{"formula": "BaMoF8", "sg": "P422", "xc": "r²SCAN+rVV10", "net spin moment [μ_B/atom]": 0.00}
{"formula": "Mo2Si2P5", "sg": "R3m", "xc": "r²SCAN+D4", "net spin moment [μ_B/atom]": 0.00}
{"formula": "2H-TaSe2", "xc": "r²SCAN", "net spin moment [μ_B/atom]": 0.00}
{"formula": "Hf3CuSi3As3", "sg": "P4/nmm", "xc": "r²SCAN", "net spin moment [μ_B/atom]": 0.00}
{"formula": "CrSi12As6", "sg": "R-3", "xc": "r²SCAN", "net spin moment [μ_B/atom]": 0.00}
{"formula": "Sr3Al2O6", "sg": "P21212", "xc": "HSE", "net spin moment [μ_B/atom]": 0.00}
{"formula": "KAgTa2Si4O14", "sg": "Pc", "xc": "HSEsol", "net spin moment [μ_B/atom]": 0.00}
{"formula": "Mg3P8", "sg": "C2", "xc": "r²SCAN", "net spin moment [μ_B/atom]": 0.00}
{"formula": "KZnGa3P4", "sg": "R3m", "xc": "GGA-PBEsol", "net spin moment [μ_B/atom]": 0.00}
{"formula": "MgTiVN3", "sg": "P63mc", "xc": "r²SCAN", "net spin moment [μ_B/atom]": 0.00}
{"formula": "NaBiTeSe", "sg": "R3m", "xc": "HSE06+D3", "net spin moment [μ_B/atom]": 0.00}
{"formula": "alpha-SnS", "sg": "Pnma", "xc": "r²SCAN+rVV10", "net spin moment [μ_B/atom]": 0.00}